Calculated properties

According to HSE, the P-H pair (P_Si–Hᵢ) in 4H-SiC (at the h site of Si, total magnetic moment 1 μ_B for q = +1 and 0 μ_B for q = 0, metastable configuration for q = 0) (remark: one charge is never the lowest (negative U)) has a mass-weighted displacement ΔQ between charge states +1 and 0 of 1.16 amu^½ Å and a largest shift in atomic position between the relaxed +1 and 0 charge states of 0.18 Å. At the ωB97M-V/C-PCM//B3LYP-D4 level, the aqueous cleavage of the B-N bond of B(OH)2-NHBH2 (a cluster model of boron nitride) by water (3 further explicit waters, in pure water, associative path) (remark: this method missed its lab check) shows a Gibbs free energy of the reactant complex relative to the separated reactants at 25 °C of 15.7 kJ/mol, a first transition-state free energy referenced to the reactants at infinite separation (boron–oxygen bond formation, 25 °C) of 49.2 kJ/mol, a free energy of the adduct intermediate relative to the isolated reactants at 25 °C of 47.5 kJ/mol, a relative Gibbs energy of TS2 at 25 °C (B-N cleavage and 4 H transfers, separated reactants set to zero) of 122.8 kJ/mol and a ΔGPC relative to isolated reactants (T = 25 °C) of -17.8 kJ/mol. According to ωB97M(2)//PBE0-D3(BJ), the gas-phase reaction InMe2(CF3) → InMe(CF3) + Me (remark: not checked against measurements) has a bond strength as the dissociation enthalpy at T = 298 K of 273.0 kJ/mol. According to B2GP-PLYP-D3(BJ)//ωB97X-D3(BJ), F atom elimination from WOF upon gas-phase electron capture to leave the WO⁻ anion (remark: not checked against measurements) has an Eth (thermochemical, 0 K) of 4.96 eV. According to r²SCAN on r²SCAN+rVV10 geometries, an F atom (bonded to 3 Ru of the surface; one of 3 alike) of the adsorbed product of the step WF4* → WF3* + F* (earlier: WF6 dissociates at its bond to F, then the fragment gives F to the face) on bare Ru(0001) (coverage 0.99 per nm²) (remark: the product may have lower forms) has a F Bader charge (ground state) of -0.64 e, a Bader charge on F in the core-hole state, including the charge of the hole of -0.04 e, a gain in QTAIM electron population of the adsorbate due to the core hole (exaggerates the charge transfer) of 0.46 and an initial-state ΔBE(F 1s) range across like atoms (max − min) of 0.14 eV. According to rev-vdW-DF2 on r²SCAN+rVV10 geometries, one Sr atom on free-standing graphene with a Stone-Wales defect (remark: not checked against measurements) has a penetration barrier through the sheet from the landing site of 9.99 eV. At the rev-vdW-DF2 level, pseudomorphic W on Nb(110) (remark: the same calculation in r2SCAN+rVV10 missed its lab check on wetting) shows a formation energy per atom of monolayer 1 relative to the unstrained bulk metal (negative = wetting) of 0.52 eV, a formation energy per atom of monolayer 2 relative to the unstrained bulk metal of 0.04 eV, a formation energy per atom of monolayer 3 relative to the unstrained bulk metal of 0.09 eV, a change in surface energy on adding the first monolayer, relative to the bulk metal of 1.09 J m⁻², a binding energy per atom of the first monolayer relative to free atoms (positive = bound) of 8.21 eV and a ΔE_bury per atom (first ML beneath one substrate layer) of -0.52 eV. According to scalar-relativistic PBE0, the He–Ne pair (neutral atoms, isolated) (lowest state found, E(AB) − E(A) − E(B)) (remark: the same calculation in r2SCAN missed its lab check on noble gases' repulsion below 80 eV) has an interaction energy at a separation of 0.25 Å of 328.7 eV, an interaction energy at a separation of 0.3 Å of 217.6 eV, an interaction energy at a separation of 0.35 Å of 150.5 eV, an interaction energy at a separation of 0.4 Å of 108.5 eV, an interaction energy at a separation of 0.45 Å of 81.64 eV and an interaction energy at a separation of 0.5 Å of 63.99 eV.